Simulation summary

At the PET-MAD-S 1.6 (machine-learned potential) level, Sr6CuN (space group C2/m) shows a volume of 39.1 Å³ per atom.